Cl_S defect in a free-standing 1T-PtS2 monolayer by hybrid DFT (HSE06) (remark: such sites, shapes and spins missed their lab check) -> distance from the Cl atom to its nearest neighbour, Pt (charge -1) 2.38 Å, Bader charge of the Cl atom (charge -1) -0.45 e